Simulation summary

We ran r2SCAN+rVV10 on zinc blende AlN doped with 50% Y on the cation sites (zero stress, one Al24Y24N48 special quasirandom structure (SQS)) (remark: not checked against measurements) and found that its energy above the wurtzite phase is 164.0 meV per formula unit.

When layered hexagonal GaN alloyed with Mg and Zr (8.33% and 8.33% of the cation sublattice, respectively), flat layers imposed (zero stress, one Ga40Mg4Zr4N48 special quasirandom structure (SQS)) is calculated with r²SCAN (remark: not checked against measurements), the energy above the wurtzite phase is 346.1 meV per formula unit.

When zinc blende AlN doped with 8.33% In on the cation sites (zero stress, one Al44In4N48 special quasirandom structure (SQS)) is calculated with GGA-PBEsol (remark: not checked against measurements), the energy above the wurtzite phase is 36.3 meV per formula unit.

When zinc blende AlN co-doped with 6.25% Zn and 2.08% Mo on the cation sites (zero stress, one Al44Zn3MoN48 special quasirandom structure (SQS)) is calculated with HSE06 on r2SCAN+rVV10 geometries (remark: not checked against measurements), the energy above the wurtzite phase is 33.3 meV per formula unit.

We ran HSE06 on r2SCAN+rVV10 geometries on zinc blende AlN with La on 4.17% of the cation sites (stress-free, one quasi-random Al46La2N48 cell) (remark: not checked against measurements) and found that its energy above the wurtzite phase is 57.8 meV per formula unit.

We ran DFT-LDA on zinc blende ZnO with Cd on 25% of the cation sites (stress-free, one quasi-random Zn36Cd12O48 cell) (remark: not checked against measurements) and found that its energy above the wurtzite phase is 17.4 meV per formula unit.

We ran HSE06 on r2SCAN+rVV10 geometries on Sc-substituted AlN in the rocksalt structure (Sc cation-site fraction 50%) (zero stress, one Al24Sc24N48 special quasirandom structure (SQS)) (remark: the same calculation in r2SCAN+rVV10 missed its lab check) and found that its energy above the wurtzite phase is -82.9 meV per formula unit.

When Gd-doped layered hexagonal Al0.75Sc0.25N (12.5% of cation sites, layers held flat) (zero stress, one Al30Sc12Gd6N48 special quasirandom structure (SQS)) is calculated with r²SCAN (remark: not checked against measurements), the energy above the wurtzite phase is 144.5 meV per formula unit.